Relaxed structures from a DFT study of these cases:
- an O vacancy with added S near the interface of monoclinic HfO2(001) on amorphous SiO2
- an O vacancy near the interface of monoclinic HfO2(001) on amorphous SiO2

They can include metastable forms and reference structures, such as a clean host or a free molecule. Learned potentials proposed many of the starting structures, and made any amorphous part.

A periodic cell (Hf50O177SSi39, charge +3, net moment 1 μB), relaxed in r2SCAN:
267
Lattice="11.4649 0 0 0.1224 11.5557 0 0 0 26.6217" pbc="T T T"
O 0.523 4.084 0.047
O 10.505 1.84 0.094
O 2.925 8.645 0.104
O 7.971 8.847 0.087
O 3.464 11.332 0.076
O 1.213 6.737 0.246
O 6.194 4.155 0.285
O 2.816 2.308 0.5
O 9.672 5.331 0.509
O 0.632 9.326 0.52
O 7.486 0.28 0.6
Hf 5.721 11.414 0.612
O 5.513 7.015 0.75
Hf 3.6 6.792 0.948
Hf 10.035 9.034 0.952
Hf 0.808 2.257 1.186
Hf 7.799 4.521 1.212
Hf 4.754 3.199 1.33
Hf 9.159 0.801 1.373
Hf 2.447 10.123 1.528
Hf 0.157 5.594 1.558
Hf 6.869 8.023 1.643
O 1.224 0.334 1.769
O 8.355 2.721 1.813
O 3.66 4.913 1.758
O 5.889 9.76 1.876
O 10.682 7.383 2.014
O 5.52 1.491 2.355
O 7.796 6.204 2.447
O 10.178 10.723 2.412
O 0.955 3.802 2.524
O 3.336 8.39 2.581
O 10.859 1.78 2.735
O 8.657 8.707 2.719
O 6.348 4.067 2.811
O 1.711 6.301 2.828
O 3.89 11.003 2.776
O 3.58 2.877 3.213
O 10.345 5.135 3.218
O 8.17 0.583 3.263
O 1.286 9.765 3.274
O 5.937 7.623 3.484
Hf 0.269 0.034 3.625
Hf 7.195 2.329 3.637
Hf 2.68 4.65 3.654
Hf 9.549 7.004 3.681
Hf 4.89 9.391 3.71
Hf 4.029 1.092 3.987
Hf 10.913 3.387 4.112
Hf 6.373 5.734 4.122
Hf 1.821 7.965 4.097
Hf 8.738 10.346 4.065
O 1.992 0.831 4.407
O 8.909 3.037 4.536
O 4.372 5.452 4.461
O 6.721 10.069 4.457
O 11.28 7.58 4.591
O 5.917 1.359 5.036
O 1.351 3.68 5.073
O 8.265 5.97 5.099
O 10.608 10.588 5.062
O 3.701 8.293 5.161
O 11.206 1.517 5.346
O 4.429 10.762 5.343
O 6.65 3.832 5.375
O 2.117 6.129 5.411
O 9.011 8.44 5.384
O 3.656 2.107 5.896
O 10.55 4.479 5.92
O 1.431 9.03 5.926
O 8.348 11.406 5.907
O 6.017 6.671 6.034
Hf 1.659 1.799 6.239
Hf 6.356 11.026 6.235
Hf 8.546 4.117 6.295
Hf 3.995 6.453 6.31
Hf 10.923 8.687 6.315
Hf 9.973 0.472 6.686
Hf 5.381 2.804 6.665
Hf 0.817 5.132 6.715
Hf 7.759 7.408 6.737
Hf 3.169 9.713 6.713
O 4.434 4.605 7.094
O 6.813 9.209 7.11
O 2.195 11.499 7.051
O 9.15 2.355 7.233
O 11.419 6.951 7.288
O 6.313 1.132 7.666
O 1.683 3.448 7.66
O 8.637 5.742 7.731
O 10.958 10.347 7.665
O 4.074 8.035 7.78
O 4.875 10.601 7.915
O 0.168 1.341 7.973
O 7.097 3.685 7.967
O 2.504 6.027 8.024
O 9.42 8.26 8.079
O 8.874 0.136 8.514
O 4.325 2.492 8.547
O 2.068 9.354 8.546
O 11.153 4.78 8.589
O 6.717 7.118 8.661
Hf 8 1.949 8.893
Hf 3.427 4.344 8.859
Hf 5.758 8.89 8.893
Hf 1.161 11.161 8.856
Hf 10.33 6.622 9.06
Hf 4.891 0.649 9.214
Hf 0.121 2.975 9.274
Hf 7.202 5.287 9.323
Hf 9.445 9.904 9.341
Hf 2.556 7.601 9.426
O 2.853 0.296 9.631
O 5.194 5.007 9.784
O 7.46 9.596 9.767
O 9.697 2.33 10.08
O 0.603 7.176 10.052
O 2.015 3.375 10.154
O 11.312 10.242 10.238
O 6.717 0.918 10.281
O 9.043 5.461 10.297
O 4.487 7.854 10.425
O 7.394 3.434 10.521
O 5.186 10.309 10.534
O 0.6 1.139 10.569
O 2.949 5.684 10.598
O 9.784 8.016 10.89
O 4.504 1.682 11.036
Hf 2.549 1.677 11.071
O 9.002 11.03 11.127
O 11.29 3.955 11.204
O 2.186 8.972 11.198
Hf 9.263 3.867 11.519
O 6.847 6.256 11.525
Hf 4.872 5.945 11.561
Hf 7.079 10.56 11.591
Hf 10.601 0.186 11.687
Hf 6.3 2.286 11.846
Hf 0.201 8.296 11.853
Hf 3.976 9.333 11.883
Hf 1.555 4.737 11.953
O 5.216 4.006 12.437
Hf 8.426 7.209 12.519
O 7.405 8.901 12.495
O 1.62 6.847 12.555
O 2.65 3.054 12.669
O 11.003 10.062 12.772
S 2.534 11.445 12.836
O 7.204 0.647 12.95
O 7.992 2.939 12.965
O 9.408 5.141 13.049
O 4.123 7.65 13.017
O 5.061 10.779 13.078
O 0.9 0.234 13.222
O 3.426 5.297 13.234
O 9.829 1.18 13.271
O 10.608 7.216 13.338
Si 4.037 3.457 13.495
O 4.924 1.904 13.554
O 0.509 4.841 13.602
Si 2.853 6.779 13.615
Si 8.345 1.551 13.779
Si 10.653 5.663 13.998
O 1.314 9.157 14.089
Si 4.873 0.385 14.238
Si 0.284 10.479 14.296
O 8.069 6.976 14.44
O 3.412 0.337 14.968
O 3.827 3.602 15.049
O 2.466 7.105 15.134
O 10.386 10.189 15.116
O 5.913 0.247 15.433
O 8.019 1.669 15.353
O 10.5 5.376 15.57
Si 1.8 8.527 15.557
O 1.098 11.261 15.563
Si 8.099 7.215 16.039
O 2.937 9.535 16.107
Si 2.61 11.13 16.105
Si 6.711 1.365 16.32
O 9.21 8.328 16.422
O 0.46 8.5 16.425
O 5.796 2.695 16.526
O 6.637 7.677 16.485
Si 10.471 9.29 16.471
Si 4.397 3.54 16.559
O 4.562 5.086 16.955
O 8.514 5.947 16.981
Si 10.05 5.457 17.151
O 3.236 2.836 17.421
O 2.865 0.22 17.497
O 4.365 7.69 17.618
O 7.064 0.71 17.735
O 10.442 10.245 17.737
O 11.1 6.497 17.825
Si 5.886 8.263 17.784
O 6.184 9.847 17.791
O 2.304 6.072 17.985
Si 3.915 6.166 17.989
O 10.103 4.182 18.172
Si 2.788 1.603 18.359
Si 6.917 10.971 18.711
O 1.264 1.725 18.839
Si 0.925 6.327 18.806
O 6.422 7.699 19.209
Si 9.983 10.524 19.259
O 8.362 10.554 19.318
O 4.597 5.788 19.403
O 3.855 1.529 19.541
O 1.122 7.675 19.643
O 10.553 0.352 19.687
Si 10.656 4.218 19.741
O 0.586 5.053 19.738
O 5.864 11.257 19.892
Si 0.244 1.407 20.07
Si 5.908 6.45 20.095
O 10.592 9.347 20.186
O 7.136 5.425 20.255
O 10.924 2.771 20.366
O 1.718 10.054 20.509
Si 4.72 0.708 20.63
Si 0.617 8.85 20.602
O 9.615 4.931 20.745
O 1.132 0.913 21.34
O 5.689 1.751 21.374
Si 8.172 5.007 21.431
O 5.399 6.868 21.577
Si 2.159 11.146 21.644
O 3.75 11.485 21.559
O 7.665 3.558 22.016
O 5.148 4.217 22.012
O 0.556 8.355 22.14
Si 6.165 2.984 22.28
Si 4.99 5.712 22.629
O 8.193 6.153 22.606
O 1.744 10.507 23.091
O 3.5 5.839 23.169
Si 0.765 9.244 23.466
O 6.037 2.411 23.805
O 5.973 5.82 23.914
Si 7.379 6.581 23.953
O 10.806 9.748 24.018
O 7.136 8.153 24.226
O 10.168 0.668 24.308
O 11.176 2.997 24.408
O 1.741 4.566 24.391
O 8.306 10.41 24.489
O 3.535 1.418 24.562
Si 3.223 5.127 24.596
O 1.371 8.315 24.632
O 10.772 5.544 24.742
Si 4.829 2.4 24.85
Si 9.835 10.748 24.8
O 4.188 3.868 24.964
Si 0.328 4.346 25.048
Si 11.092 1.613 25.184
O 8.189 6.024 25.256
Si 7.3 9.396 25.255
O 1.138 1.113 25.675
Si 9.717 6.233 25.743
O 5.968 10.183 25.694
O 3.449 6.167 25.758
Si 2.775 1.103 25.955
O 10.175 7.737 26.017
Si 1.422 8.208 26.221
O 5.253 1.811 26.329
O 9.992 10.78 26.43

A periodic cell (Hf50O177SSi39, charge +2), relaxed in r2SCAN:
267
Lattice="11.4649 0 0 0.1224 11.5557 0 0 0 26.6217" pbc="T T T"
O 10.498 1.845 0.092
O 0.517 4.087 0.051
O 2.928 8.641 0.12
O 7.968 8.844 0.09
O 3.463 11.333 0.075
O 1.204 6.739 0.249
O 6.197 4.154 0.275
O 2.818 2.313 0.489
O 9.671 5.339 0.51
O 0.633 9.331 0.527
O 7.489 0.28 0.594
Hf 5.723 11.419 0.613
O 5.502 7.017 0.768
Hf 3.59 6.79 0.986
Hf 10.033 9.039 0.962
Hf 0.804 2.261 1.188
Hf 7.794 4.526 1.215
Hf 4.756 3.196 1.319
Hf 9.156 0.809 1.378
Hf 2.451 10.127 1.542
Hf 0.158 5.599 1.569
Hf 6.865 8.025 1.654
O 1.229 0.341 1.764
O 8.352 2.725 1.803
O 3.671 4.906 1.767
O 5.89 9.765 1.875
O 10.683 7.389 2.014
O 5.519 1.49 2.331
O 7.797 6.208 2.449
O 10.176 10.728 2.407
O 0.958 3.805 2.525
O 3.34 8.395 2.593
O 10.854 1.789 2.716
O 8.657 8.713 2.72
O 6.347 4.071 2.805
O 1.732 6.305 2.82
O 3.895 11.004 2.78
O 3.585 2.876 3.204
O 10.355 5.149 3.222
O 8.174 0.593 3.266
O 1.287 9.771 3.275
O 5.942 7.63 3.493
Hf 0.264 0.043 3.623
Hf 7.197 2.342 3.644
Hf 2.69 4.65 3.664
Hf 9.551 7.015 3.692
Hf 4.897 9.398 3.727
Hf 4.033 1.097 3.991
Hf 10.915 3.393 4.114
Hf 6.377 5.736 4.133
Hf 1.831 7.972 4.113
Hf 8.732 10.352 4.075
O 1.993 0.832 4.395
O 8.909 3.065 4.513
O 4.378 5.453 4.465
O 6.721 10.075 4.459
O 11.286 7.587 4.589
O 5.921 1.365 5.024
O 1.357 3.687 5.072
O 8.273 5.981 5.098
O 10.609 10.595 5.057
O 3.711 8.299 5.167
O 11.198 1.519 5.295
O 6.655 3.839 5.367
O 2.127 6.139 5.411
O 9.017 8.447 5.383
O 4.439 10.771 5.351
O 3.657 2.118 5.88
O 10.559 4.472 5.927
O 1.438 9.04 5.924
O 8.345 11.397 5.91
O 6.027 6.667 6.042
Hf 1.652 1.809 6.222
Hf 8.546 4.127 6.3
Hf 4.002 6.446 6.336
Hf 10.928 8.699 6.322
Hf 6.355 11.032 6.26
Hf 9.973 0.488 6.678
Hf 5.379 2.808 6.669
Hf 0.825 5.152 6.728
Hf 3.185 9.712 6.729
Hf 7.764 7.418 6.752
O 2.224 11.512 7.032
O 4.437 4.604 7.102
O 6.816 9.214 7.113
O 9.107 2.341 7.181
O 11.429 6.968 7.281
O 6.306 1.132 7.659
O 1.698 3.462 7.662
O 8.649 5.747 7.731
O 10.969 10.36 7.661
O 4.094 8.035 7.78
O 0.175 1.379 7.853
O 4.88 10.597 7.941
O 7.101 3.7 7.958
O 2.517 6.021 8.028
O 9.439 8.276 8.079
O 8.909 0.153 8.524
O 4.336 2.495 8.52
O 2.081 9.361 8.537
O 11.18 4.821 8.588
O 6.742 7.13 8.669
Hf 1.167 11.19 8.813
Hf 7.993 1.957 8.889
Hf 3.422 4.321 8.894
Hf 5.78 8.902 8.924
Hf 10.336 6.634 9.067
Hf 4.858 0.674 9.25
Hf 0.173 2.988 9.24
Hf 7.204 5.287 9.334
Hf 2.587 7.613 9.434
Hf 9.493 9.921 9.363
O 2.839 0.279 9.646
O 5.202 5.011 9.784
O 7.508 9.602 9.768
O 9.691 2.41 9.997
O 0.615 7.176 10.049
O 2.056 3.307 10.187
O 6.724 0.916 10.27
O 0.527 1.183 10.321
O 9.049 5.478 10.308
O 11.376 10.232 10.257
O 4.514 7.843 10.396
O 7.386 3.433 10.512
O 2.948 5.672 10.599
O 5.249 10.316 10.573
O 9.815 8.029 10.891
O 4.474 1.712 11.028
O 9.091 11.027 11.149
Hf 2.45 1.53 11.202
O 11.309 3.938 11.197
O 2.211 8.904 11.183
Hf 9.268 3.858 11.504
O 6.855 6.265 11.542
Hf 4.877 5.948 11.568
Hf 7.164 10.57 11.597
Hf 10.722 0.254 11.669
Hf 6.27 2.268 11.838
Hf 0.258 8.286 11.82
Hf 4.001 9.37 11.89
Hf 1.589 4.69 11.959
O 5.23 3.998 12.441
O 1.222 0.456 12.52
Hf 8.457 7.199 12.529
O 7.488 8.914 12.513
O 1.623 6.819 12.571
O 2.67 3.036 12.7
O 11.129 10.157 12.811
O 7.265 0.665 12.916
S 2.832 11.334 12.906
O 7.971 2.98 12.95
O 4.133 7.648 13.004
O 9.419 5.13 13.051
O 9.87 1.281 13.2
O 3.445 5.295 13.216
O 5.082 10.707 13.22
O 10.613 7.206 13.318
Si 4.067 3.421 13.5
O 4.944 1.885 13.589
O 0.52 4.815 13.605
Si 2.877 6.77 13.608
Si 8.378 1.603 13.743
Si 10.671 5.649 13.985
O 1.227 8.957 14.149
Si 4.856 0.372 14.333
Si 0.213 10.249 14.344
O 8.101 6.984 14.47
O 3.892 3.661 15.049
O 2.561 7.061 15.163
O 10.37 9.971 15.21
O 1.103 11.346 15.152
O 8.099 1.725 15.336
O 6.087 0.233 15.353
O 3.614 0.444 15.372
O 10.524 5.377 15.572
Si 1.822 8.435 15.606
Si 2.503 11.196 16.015
Si 8.093 7.133 16.075
O 2.836 9.596 16.076
Si 6.781 1.361 16.283
O 5.815 2.656 16.53
O 6.639 7.615 16.531
O 0.51 8.379 16.524
Si 4.405 3.486 16.565
O 9.21 8.193 16.597
Si 10.496 9.116 16.59
O 8.48 5.808 16.955
O 4.546 5.007 17.076
Si 10.034 5.378 17.143
O 3.209 2.741 17.346
O 2.227 0.231 17.481
O 4.34 7.665 17.59
O 7.115 0.696 17.71
Si 5.858 8.259 17.782
O 6.179 9.844 17.773
O 10.531 10.145 17.795
O 11.035 6.436 17.869
O 2.258 6.065 18.002
Si 3.873 6.15 18.015
O 10.114 4.101 18.171
Si 2.641 1.572 18.298
Si 6.948 10.963 18.682
Si 0.877 6.296 18.831
O 1.261 1.988 19.001
O 6.349 7.748 19.242
O 3.824 1.266 19.326
O 8.399 10.54 19.28
Si 10.019 10.529 19.276
O 4.503 5.864 19.474
O 10.591 0.381 19.625
O 1.05 7.659 19.653
Si 10.614 4.192 19.758
O 0.549 5.024 19.776
O 5.944 11.244 19.914
Si 0.218 1.461 20.128
Si 5.838 6.504 20.133
O 7.059 5.465 20.251
O 10.592 9.402 20.285
Si 4.699 0.669 20.537
O 10.819 2.771 20.477
O 1.735 10.025 20.519
Si 0.613 8.844 20.632
O 9.54 4.956 20.69
O 5.554 1.85 21.221
O 1.098 0.883 21.37
Si 8.108 5.016 21.401
O 3.748 11.493 21.529
O 5.374 6.921 21.629
Si 2.163 11.134 21.643
O 7.592 3.557 21.953
O 5.093 4.27 22.015
Si 6.081 3 22.206
O 0.582 8.333 22.165
O 8.159 6.139 22.596
Si 4.962 5.751 22.665
O 1.773 10.492 23.097
O 3.478 5.886 23.214
Si 0.785 9.239 23.48
O 5.966 2.359 23.706
O 5.96 5.827 23.939
Si 7.373 6.579 23.956
O 10.825 9.757 24.016
O 7.137 8.153 24.226
O 10.164 0.669 24.306
O 11.162 3 24.411
O 1.74 4.543 24.396
O 8.317 10.398 24.484
O 3.504 1.41 24.55
Si 3.214 5.121 24.618
O 1.383 8.314 24.648
O 10.779 5.552 24.744
Si 4.809 2.38 24.812
Si 9.843 10.744 24.801
O 4.196 3.861 24.927
Si 0.323 4.345 25.054
Si 11.083 1.615 25.186
O 8.197 6.023 25.247
Si 7.303 9.395 25.259
O 1.128 1.112 25.676
Si 9.721 6.241 25.746
O 5.973 10.187 25.689
O 3.439 6.129 25.804
Si 2.766 1.1 25.956
O 10.172 7.747 26.013
Si 1.424 8.211 26.238
O 5.257 1.807 26.29
O 9.997 10.78 26.428

A periodic cell (Hf50O177SSi39, charge +3, net moment 1 μB), relaxed in r2SCAN:
267
Lattice="11.4649 0 0 0.1224 11.5557 0 0 0 26.6217" pbc="T T T"
O 10.507 1.839 0.097
O 0.526 4.081 0.053
O 2.937 8.636 0.117
O 7.979 8.836 0.088
O 3.47 11.329 0.076
O 6.212 4.145 0.284
O 1.216 6.736 0.252
O 2.829 2.308 0.492
O 9.68 5.335 0.507
O 0.643 9.327 0.525
O 7.497 0.28 0.596
Hf 5.733 11.41 0.605
O 5.518 7.011 0.763
Hf 3.606 6.787 0.974
Hf 10.045 9.032 0.957
Hf 0.816 2.257 1.187
Hf 7.81 4.52 1.219
Hf 4.765 3.19 1.316
Hf 9.167 0.8 1.376
Hf 2.46 10.121 1.536
Hf 0.166 5.593 1.564
Hf 6.878 8.021 1.649
O 1.238 0.335 1.77
O 8.368 2.721 1.819
O 3.683 4.905 1.77
O 5.903 9.761 1.88
O 10.694 7.383 2.02
O 5.531 1.491 2.343
O 10.188 10.723 2.415
O 0.967 3.802 2.527
O 7.809 6.205 2.454
O 3.35 8.391 2.593
O 10.867 1.782 2.725
O 8.668 8.708 2.724
O 6.362 4.068 2.814
O 1.735 6.3 2.827
O 3.903 10.999 2.781
O 3.585 2.867 3.201
O 10.354 5.136 3.22
O 8.178 0.582 3.264
O 1.295 9.762 3.275
O 5.95 7.623 3.492
Hf 0.275 0.034 3.621
Hf 7.208 2.332 3.642
Hf 2.699 4.644 3.655
Hf 9.561 7.007 3.688
Hf 4.908 9.392 3.72
Hf 4.043 1.092 3.986
Hf 10.924 3.386 4.112
Hf 6.389 5.732 4.129
Hf 1.84 7.967 4.106
Hf 8.746 10.347 4.072
O 2.005 0.819 4.406
O 8.921 3.035 4.544
O 4.388 5.446 4.47
O 6.735 10.069 4.467
O 11.297 7.577 4.598
O 5.929 1.359 5.035
O 1.363 3.68 5.074
O 8.282 5.971 5.106
O 10.619 10.587 5.066
O 3.72 8.292 5.17
O 11.211 1.512 5.31
O 6.667 3.834 5.378
O 2.135 6.132 5.416
O 9.027 8.441 5.388
O 4.448 10.763 5.353
O 3.668 2.123 5.878
O 10.567 4.479 5.925
O 1.449 9.042 5.928
O 8.357 11.415 5.911
O 6.036 6.67 6.042
Hf 1.668 1.804 6.219
Hf 6.369 11.034 6.249
Hf 8.56 4.12 6.302
Hf 4.014 6.446 6.322
Hf 10.941 8.693 6.317
Hf 9.988 0.481 6.682
Hf 5.391 2.803 6.665
Hf 0.831 5.144 6.718
Hf 7.775 7.411 6.744
Hf 3.196 9.71 6.723
O 4.451 4.605 7.106
O 6.832 9.214 7.116
O 2.25 11.514 7.058
O 9.173 2.365 7.254
O 11.442 6.962 7.295
O 6.327 1.137 7.675
O 1.696 3.458 7.665
O 8.66 5.747 7.739
O 10.98 10.354 7.669
O 4.1 8.033 7.789
O 0.188 1.363 7.875
O 4.893 10.601 7.937
O 7.116 3.691 7.968
O 2.523 6.025 8.032
O 9.446 8.268 8.083
O 8.905 0.138 8.525
O 4.325 2.484 8.517
O 2.086 9.351 8.548
O 11.173 4.802 8.595
O 6.742 7.122 8.67
Hf 1.183 11.18 8.823
Hf 8.007 1.942 8.901
Hf 3.438 4.326 8.878
Hf 5.794 8.902 8.904
Hf 10.345 6.627 9.062
Hf 4.87 0.669 9.242
Hf 0.162 2.973 9.232
Hf 7.222 5.285 9.329
Hf 2.589 7.603 9.42
Hf 9.494 9.905 9.358
O 2.862 0.253 9.694
O 5.214 5.004 9.79
O 7.507 9.597 9.772
O 9.705 2.269 10.142
O 0.622 7.195 10.064
O 2.043 3.334 10.168
O 6.718 0.915 10.286
O 0.58 1.168 10.337
O 9.065 5.463 10.311
O 11.358 10.263 10.267
O 4.514 7.857 10.422
O 7.413 3.43 10.514
O 2.962 5.679 10.598
O 5.243 10.315 10.563
O 9.812 8.052 10.895
O 4.478 1.741 11.017
Hf 2.474 1.607 11.166
O 11.306 3.932 11.195
O 2.217 8.971 11.21
O 9.06 11.027 11.15
Hf 9.271 3.856 11.529
O 6.867 6.264 11.541
Hf 10.635 0.334 11.617
Hf 4.893 5.943 11.564
Hf 7.142 10.563 11.589
Hf 6.278 2.282 11.834
Hf 0.245 8.317 11.823
Hf 1.576 4.721 11.943
Hf 4.019 9.338 11.873
O 5.245 4.019 12.445
Hf 8.449 7.21 12.541
O 7.449 8.91 12.515
O 1.183 0.682 12.634
O 1.635 6.844 12.553
O 2.678 3.071 12.683
O 11.161 10.251 12.78
O 7.213 0.648 12.946
S 2.627 11.381 12.903
O 7.958 2.963 12.969
O 4.137 7.655 13.019
O 9.412 5.127 13.07
O 9.834 1.254 13.236
O 3.448 5.303 13.225
O 5.034 10.719 13.182
O 10.603 7.214 13.299
Si 4.062 3.472 13.495
O 4.934 1.901 13.556
O 0.522 4.843 13.593
Si 2.872 6.777 13.609
Si 8.34 1.581 13.766
Si 10.668 5.664 13.989
O 1.146 8.951 14.138
Si 4.862 0.393 14.267
Si 0.127 10.243 14.345
O 8.105 7.001 14.478
O 3.41 0.419 15.031
O 3.89 3.646 15.05
O 2.516 7.065 15.153
O 10.273 9.929 15.173
O 1.004 11.324 15.194
O 8.027 1.675 15.349
O 5.916 0.263 15.45
O 10.541 5.408 15.574
Si 1.764 8.432 15.589
O 2.805 9.592 16.015
Si 2.452 11.177 15.964
Si 8.072 7.124 16.089
Si 6.724 1.375 16.329
O 6.608 7.587 16.528
O 0.465 8.416 16.525
O 5.811 2.702 16.562
Si 4.403 3.534 16.575
O 9.165 8.193 16.645
Si 10.437 9.131 16.592
O 8.477 5.79 16.942
O 4.537 5.067 17.033
Si 10.038 5.388 17.145
O 2.424 0.251 17.403
O 3.214 2.79 17.366
O 4.318 7.702 17.601
O 7.078 0.701 17.738
Si 5.851 8.257 17.784
O 6.191 9.837 17.759
O 10.482 10.201 17.759
O 11.027 6.453 17.878
O 2.248 6.079 17.982
Si 3.861 6.18 18.009
O 10.129 4.102 18.154
Si 2.678 1.59 18.297
Si 6.929 10.951 18.698
Si 0.877 6.303 18.831
O 1.241 1.89 18.931
O 6.348 7.74 19.237
O 8.378 10.537 19.296
Si 9.997 10.527 19.272
O 3.83 1.317 19.362
O 4.504 5.859 19.453
O 10.568 0.367 19.654
Si 10.625 4.191 19.745
O 1.072 7.658 19.657
O 0.561 5.021 19.762
O 5.903 11.215 19.911
Si 0.217 1.44 20.114
Si 5.84 6.491 20.125
O 7.062 5.453 20.239
O 10.588 9.37 20.233
O 10.848 2.768 20.448
O 1.719 10.036 20.514
Si 4.698 0.669 20.557
Si 0.609 8.843 20.625
O 9.547 4.947 20.673
O 5.589 1.819 21.241
O 1.107 0.894 21.359
Si 8.116 5.01 21.39
O 3.741 11.492 21.536
O 5.373 6.903 21.619
Si 2.156 11.136 21.644
O 7.609 3.551 21.95
O 5.106 4.25 22.011
Si 6.103 2.988 22.213
O 0.565 8.342 22.159
O 8.167 6.137 22.58
Si 4.972 5.733 22.658
O 1.761 10.495 23.095
O 3.488 5.864 23.21
Si 0.78 9.237 23.48
O 5.988 2.358 23.717
O 5.973 5.817 23.929
Si 7.384 6.572 23.944
O 10.823 9.748 24.028
O 7.147 8.145 24.221
O 10.171 0.664 24.311
O 11.163 2.998 24.414
O 1.756 4.52 24.402
O 8.318 10.399 24.49
O 3.519 1.405 24.552
Si 3.227 5.107 24.616
O 1.389 8.31 24.643
O 10.8 5.553 24.745
Si 4.826 2.374 24.816
Si 9.844 10.742 24.806
O 4.214 3.854 24.945
Si 0.335 4.338 25.053
Si 11.09 1.612 25.188
O 8.213 6.017 25.233
Si 7.311 9.384 25.254
O 1.137 1.114 25.68
Si 9.733 6.236 25.74
O 5.979 10.173 25.692
O 3.447 6.125 25.797
Si 2.776 1.097 25.954
O 10.185 7.74 26.018
Si 1.433 8.206 26.232
O 5.268 1.798 26.297
O 10 10.778 26.435
